Simulation summary

| compound | symmetry | method | remark | ΔE_mix vs. F4̄3m HgSe and F4̄3m CdSe [meV per atom] |
|---|---|---|---|---|
| CdHgSe2 | P-4m2 | DFT-PBEsol | doubtful: it includes the strain energy of another functional's geometry | 4.422 |